DFT results

## Pb7SiC4 (P3m1)
PET-MAD-S 1.6 (machine-learned potential) results
formation energy: 0.8 eV per atom